KNaNdNbO5 (P4/nmm) by r2SCAN => formation energy -2.90 eV per atom
Eu2Si4N7 (F-43m) by PBE => formation energy -1.02 eV per atom